DFT results

Task: estimate the PBE0-D3(BJ) result for the gas-phase reaction GaMe2(nBu) → GaHMe2 + C4H8 (C4H8: 1-butene) (remark: the same calculation in ωB97M-V missed its lab check).
Answer: enthalpy of activation, ΔH‡, at T = 298 K for one step 131.3 kJ/mol and one-step activation entropy at 298 K and 1 bar -11 J/(mol K)

Task: estimate the PW6B95-D3(BJ)//ωB97X-D3(BJ) result for the gas-phase abstraction Ru(C2H5)Cp(CO)2 + CH3 → Ru(CH3CH)Cp(CO)2 + CH4 (remark: the same calculation in ωB97M-V missed its lab check on activation energies).
Answer: ΔH‡ (298 K, doublet path, vs. separated reactants) 26.2 kJ/mol

Task: estimate the r2SCAN-D4//PBE0-D3(BJ) result for the gas-phase reaction Mg(OMe)2 + H2O → Mg(OH)(OMe) + MeOH (remark: not checked against measurements; the saddle lies below the separated products; the reactants first form a complex; the barrier from the reactants' complex may be much higher).
Answer: enthalpy of activation at 298 K (one step, relative to separated reactants) -93.0 kJ/mol

Q: What does CCSD(T)//PBE0-D3(BJ) give for the gas-phase reaction Mg(OtBu)2 + H2O → Mg(OH)(OtBu) + tBuOH (remark: not checked against measurements; the saddle lies below the separated products; the reactants first form a complex; the barrier from the reactants' complex may be much higher)?
A: The enthalpy of activation at 298 K (one step, relative to separated reactants) is -79.5 kJ/mol.